Calculated properties

Crystal & Case & Method & Remark & Result \\
\hline
α-cristobalite SiO$_2$(101) slab with 4.9 single Si–OH groups per square nanometer of surface & reaction Ge-O-H* + GaMe3 → Ge-O-GaMe2* + CH4 (next cycle's ligand exchange; following O-H* + GeCl4 → O-GeCl3* + HCl and then O-GeCl3* + H2O → O-GeCl2(OH)* + HCl and then O-GeCl2(OH)* + H2O → O-GeCl(OH)2* + HCl and then O-GeCl(OH)2* + H2O → O-Ge(OH)3* + HCl; the grafted Ge is bonded to one O of the surface), A$_{cell}$ = 1.63 nm² & HSE06-D3(BJ)//r²SCAN+rVV10 with a CCSD(T) cluster correction & r2SCAN+rVV10 missed its lab check on barriers & energy barrier relative to the adsorbed reactants 0.92 eV; barrier height measured from the separated reactants 0.04 eV; backward activation energy from the adsorbed product complex 1.69 eV; largest energy rise from any state to any later state along the reaction coordinate, including product desorption 0.92 eV \\
diamond(111) with every top-layer C capped by a single H & etch step (*C)2CH2 + H(g) → (*C)CH3 + *C• (H• breaking the C-C back bond; once the site has reacted with 1 H2), 0.88 nm² slab cell & rev-vdW-DF2//r²SCAN+rVV10 & r2SCAN+rVV10 missed its lab check on barriers; semilocal DFT tends to lower or remove radicals' barriers & activation barrier relative to the adsorbed state 0.93 eV; E$_{TS}$ − E$_{separated}$ reactants 0.75 eV; effective barrier, defined as the largest rise from any state to a later state 0.93 eV \\
Si(100)-(2×1), with one NH2 and one H on each dimer, and every NH2 on the same side of the row & reaction N-H* + ZrCp(NMe2)3 → N-Zr(C5H5)(NMe2)2* + HNMe2 (first ligand exchange), 1.18 nm² cell & RPBE//r²SCAN+rVV10 & r2SCAN+rVV10 missed its lab check on barriers & energy barrier relative to the adsorbed reactants 1.28 eV; barrier height measured from the separated reactants 1.73 eV; backward activation energy from the adsorbed product complex 0.53 eV; largest energy rise from any state to any later state along the reaction coordinate, including product desorption 1.73 eV \\
(0001) surface of β-Si$_3$N$_4$ covered with 6.0 F/nm² and 6.0 NH/nm² & ligand transfer F* + SOCl2 → Cl* + SOFCl, which hands Cl to a top Si atom (originally bonded to 3 N and 1 F), 1.50 nm² slab cell & ωB97M-V//r²SCAN+rVV10 & r2SCAN+rVV10 missed its lab check on barriers; a lower path may exist & activation barrier relative to the adsorbed state 2.86 eV; E$_{TS}$ − E$_{separated}$ reactants 2.35 eV; backward barrier from the adsorbed product state 2.21 eV; maximum energy climb along the path through desorption, from any state to a later one 2.86 eV \\
Si$_{0.5}$Ge$_{0.5}$(100)-(2×1) with one Cl per dimer atom & etch step (*Ge)2(*GeCl)SiCl + Cl(g) → (*Ge)2SiCl2 + *GeCl• (Cl• breaking the Si-Ge dimer bond, from the Si side), one Si at the site coordinated before the step to Cl at 2.04 Å and Ge at 2.38, 2.39 and 2.46 Å, 1.22 nm² simulation cell & HSE06-D3(BJ)//r²SCAN+rVV10 & this method missed its lab check on barriers; its electronic state is in doubt; one random arrangement of the alloy; semilocal DFT tends to lower or remove radicals' barriers & transition-state energy relative to the initial state of the path -0.02 eV; E$_b$,rev 0.46 eV \\
amorphous-phase Si$_2$N$_2$O & reaction Si-N + CH3OH → Si-OCH3 + H-N of one molecule with one Si-N bond, one scissile bond (1.74 Å) chosen for a low-lying product state, attacked Si centre bound to 1 O and 3 N, leaving-group N bound to 3 Si at 115° and 121° to the scissile bond & r²SCAN+rVV10 & barely checked against measurements; a learned potential made the glass; other bonds change too; probably about 0.2 eV too low, to judge by coupled cluster on molecules; includes the molecule's move from another atom, where it may react more easily; the attacked bond doesn't fully break & E$_a$ (from the molecule's lowest state next to the bond) 1.69 eV \\
hydroxylated α-Al2O3(0001), with 15.3 bridging OH per nm² & reaction O-H* + Sb(NMe2)3 → O-Sb(NMe2)2* + HNMe2 (first ligand exchange), 1.37 nm² cell & rev-vdW-DF2//r²SCAN+rVV10 & r2SCAN+rVV10 missed its lab check on barriers & activation barrier relative to the adsorbed state 0.63 eV; E$_{TS}$ − E(separated reactants) -0.11 eV; backward barrier from the adsorbed products 0.39 eV \\
hydroxylated rutile SnO2(110), with 4.7 terminal OH and 4.7 bridging OH per nm² & reaction OH* + HCOOH → O2CH* + H2O (surface group's replacement), 1.29 nm² cell & ωB97M-V//r²SCAN+rVV10 & not checked against measurements; sensitive to the slab's thickness & activation barrier relative to the adsorbed state 1.13 eV; E$_{TS}$ − E(separated reactants) 0.42 eV; backward barrier from the adsorbed products 1.13 eV \\